When V₄Ni₃AgO₁₂ in C2/m is calculated with PBE+U, the total magnetic moment per atom is 0.05 Bohr magnetons per atom.